Calculated properties

Within optB88-vdW//rev-vdW-DF2, the reaction Ru(acac)3* → Ru(CH3C(O)CHC(CH2)O)(acac)2* + H* on Ru(10-15) precovered with 10.6 B per nm² (1.69 nm² cell, acac: acetylacetonate) (remark: the same calculation in rev-vdW-DF2 missed its lab check on clean surfaces' barriers; the surface itself rearranges; the search may have missed a lower arrangement of the layer; it binds differently on the clean surface) is found to have an E$_{TS}$(covered) − E$_{TS}$(clean), both relative to the gas phase of 2.41 eV.

Within RPBE//rev-vdW-DF2, the reaction RhCl(CO)2* + Si* → Rh(CO)2* + SiCl* on Rh(211) precovered with 3.7 Si per nm² (1.07 nm² cell) (remark: the clean surface's value is doubtful) is found to have an E$_{TS}$(covered) − E$_{TS}$(clean), both relative to the gas phase of -0.40 eV.